Compound  Space group  System  Functional  Remark  Result
rhombohedral perovskite LaAlO3  -  vanadium on the aluminum site, net spin 1 μB at charge +1 and 2 μB at charge 0  HISS  such values missed their lab check  vertical emission energy if radiative (electron capture at charge +1) 2.12 eV; vertical photoionization energy (electron release from charge 0) 4.38 eV; vertical emission energy if radiative (hole capture at charge 0) 1.78 eV; vertical photoionization energy (hole release from charge +1) 4.04 eV
reaction Ru(CH3)Cp(CO)2* → Ru(cyclo[CCHCHCHCH])(CH3)(CO)2* + H* on Ru(0001) precovered with 10.1 H per nm²  -  1.59 nm² cell  harmonic transition-state theory on RPBE//rev-vdW-DF2  the search may have missed a lower arrangement of the layer; may be too fast, as any rise to the separated fragments isn't counted  log10 of the forward rate constant in s⁻¹ (200 °C) 7.0; log10 of the forward rate constant in s⁻¹ (300 °C) 8.1; log10 of the forward rate constant in s⁻¹ (400 °C) 8.8; log10 of the reaction probability per collision from the gas (300 °C, if the layer doesn't block it) -11.4
bare NiAl(110) surface  -  ordered monolayer of the phosphonic acid C6H7O3P (R-PO(OH)2 → RPO3* + H2, R = phenyl), 3.46 molecules per nm², 2 per cell  optB88-vdW on rev-vdW-DF2 geometries  not checked against measurements; noisy by about 0.05 eV  work function of the uncoated surface 4.89 eV
first-order saddle point on the gas-phase ligand-exchange pathway from MoF6 + In(CH3)3 to Mo(CH3)F5 + In(CH3)2F  -  singlet path  ωB97X-V  -  Mo-F distance (breaking bond) 1.91 Å; Mo-F Mayer bond order (breaking bond) 0.70; In-C distance (breaking bond) 2.26 Å; In-C Mayer bond order (breaking bond) 0.67; Mo-C distance (forming bond) 2.94 Å; Mo-C Mayer bond order (forming bond) 0.42
amorphous ternary oxide containing gallium and zinc in a mole ratio of 5 to 1  -  O atom (bonded to 3 Ga; 3.00 Å from the defect) at an O vacancy (charge 0; the missing O was bonded to 3 Ga; nearest metals Ga at 1.5 Å, Ga at 1.6 Å, Ga at 2.2 Å, Ga at 3.1 Å and Zn at 3.5 Å)  LAK on r²SCAN geometries  such values missed their lab check; a learned potential made the glass  quadrupole coupling C_Q of ¹⁷O 3.46 MHz
SiC  P63mc  Ge_Si at the C-core 90° Shockley partial in the basal plane, 4H polytype, Burgers vector 1/3⟨1-100⟩, line along ⟨11-20⟩, glide plane (0001), core structure: glide set, with the double-period reconstruction, one defect per 12.3 Å of line  HSE06 on r²SCAN geometries  the same calculation in r2SCAN missed its lab check in Si  binding energy to the dislocation (positive if they attract, charge 0) 0.28 eV
Ga7AlAs8  F-43m  Re on Al's site, an ordered alloy  DD-RSH-CAM  -  distance from the Re atom to its nearest neighbour, As (charge +1) 2.40 Å; displacement of the Re atom from the lattice site (charge +1) 0.03 Å; distance from the Re atom to its nearest neighbour, As (charge 0) 2.39 Å; displacement of the Re atom from the lattice site (charge 0) 0.00 Å; distance from the Re atom to its nearest neighbour, As (charge -1) 2.38 Å; displacement of the Re atom from the lattice site (charge -1) 0.11 Å
α-cristobalite SiO2(101) slab bearing 4.9 single silanols (≡Si-OH) per square nanometer of surface  -  band of the rock of CH3 bonded to N (mixed with the antisymmetric deformation of CH3 bonded to N; the highest in wavenumber of 3 such; one mode per cell) at the reacting site before the step O-Hf(C5H5)(NMe2)(OH)* + H2O → O-Hf(C5H5)(OH)2* + HNMe2 (earlier: HfCp(NMe2)3 binds at O-H and loses NMe2 as HNMe2, then H2O replaces the grafted group's NMe2 with OH, releasing HNMe2), 1.6 nm² cell  r²SCAN+rVV10  not checked against measurements  infrared intensity (per cell, field normal to the surface) 7.4 km/mol